At the TASK on r2SCAN geometries level, O-substituted BAs (F-43m, As-site dopant fraction 6.25%, dopant concentration 2.3×10²¹ cm⁻³) (ordered neutral dopants, lattice constants fixed at pristine r2SCAN values, dopant site symmetry mm2, SOC neglected) (remark: not checked against measurements; the valence band edge is ill-defined) shows a theoretical mean energy of the lowest majority-spin impurity band in the gap (above the valence band edge) of 0.11 eV, a theoretical bottom of the lowest majority-spin impurity band in the gap (above the valence band edge) of -0.10 eV, a theoretical top of the lowest majority-spin impurity band in the gap (above the valence band edge) of 0.27 eV, a filling of the lowest majority-spin impurity band in the gap of 100 %, a share on O of the lowest majority-spin impurity band in the gap of 6 % and a share on O's neighbors of the lowest majority-spin impurity band in the gap of 46 %.
At the TASK on r2SCAN geometries level, Te-doped AlN (P63mc, 1.39% of N sites substituted, 6.7×10²⁰ cm⁻³) (neutral dopant superlattice, lattice fixed at the undoped r2SCAN value, Cs site, without SOC) (remark: not checked against measurements) shows a theoretical mean energy of the lowest majority-spin impurity band in the gap (above the valence band edge) of 0.68 eV, a theoretical bottom of the lowest majority-spin impurity band in the gap (above the valence band edge) of 0.48 eV, a theoretical top of the lowest majority-spin impurity band in the gap (above the valence band edge) of 0.89 eV, a filling of the lowest majority-spin impurity band in the gap of 100 %, a share on Te of the lowest majority-spin impurity band in the gap of 40 % and a share on Te's neighbors of the lowest majority-spin impurity band in the gap of 6 %.
At the TASK on r2SCAN geometries level, cubic BN (F-43m) containing 2.7×10²¹ cm⁻³ substitutional Si on N sites (3.12% site fraction) (non-SOC calculation, ordered array of charge-neutral dopants, undoped r2SCAN cell parameters, dopant point group 3m) (remark: not checked against measurements; another form is close in energy, and other methods may prefer it) shows a theoretical mean energy of the lowest majority-spin impurity band in the gap (above the valence band edge) of 1.57 eV, a theoretical bottom of the lowest majority-spin impurity band in the gap (above the valence band edge) of 1.31 eV, a theoretical top of the lowest majority-spin impurity band in the gap (above the valence band edge) of 1.97 eV, a filling of the lowest majority-spin impurity band in the gap of 100 %, a share on Si of the lowest majority-spin impurity band in the gap of 25 % and a share on Si's neighbors of the lowest majority-spin impurity band in the gap of 31 %.